Simulation summary

According to PW91, ordered Ta0.5Nb0.5VO5 in Amm2, orthorhombic (biaxially strained by +3% in the (001) plane) has a strain energy of 14.82 meV/atom and an average of the two in-plane principal stresses (tension taken as positive) of 4.851 GPa.
According to CHGNet 0.3.0 (machine-learned potential), a sheet of HfZrS4 (+1.2% uniaxial strain along a shortest lattice vector) has a strain energy of 0.647 meV/atom and a uniaxial stress (tension positive) of 0.425 N/m.
At the DFT-PBEsol level, Li2HOCl in Pnma, orthorhombic (biaxially strained by +2.4% in the (001) plane) shows a strain energy of 1.395 meV/atom and an average of the two in-plane principal stresses (tension taken as positive) of 0.802 GPa.
According to SevenNet-l3i5 (machine-learned potential), Mn2FeNi in P4mm (+4.5% uniaxial strain along [100], other dimensions held) has a strain energy of 36.52 meV/atom and a uniaxial stress (+ tensile, − compressive) of 18.78 GPa.
According to PET-OMAD-S (machine-learned potential), ZrAs2 in Pnma, orthorhombic (biaxially strained by +4.5% in the (100) plane) has a strain energy of 47.68 meV/atom and an average of the two in-plane principal stresses (tension taken as positive) of 8.458 GPa.
At the PET-OMat-S (machine-learned potential) level, L11 PtCu in R-3m (-1% uniaxial strain along [0001]) shows a strain energy of 1.052 meV/atom and a uniaxial stress (+ tensile, − compressive) of -2.353 GPa.
At the DFT-PBE level, ordered CaSe0.5Te0.5 in R-3m, rhombohedral ((10-10) in-plane biaxial strain of -3%, no out-of-plane cell relaxation) shows a strain energy of 18.44 meV/atom and an average of the two in-plane principal stresses (tension taken as positive) of -3.509 GPa.
According to PET-OMat-S (machine-learned potential), CoCu2 in I4/mmm (+2.4% shear strain between [001] and [100]) has a strain energy of 1.813 meV/atom and a σ_shear of 2.106 GPa.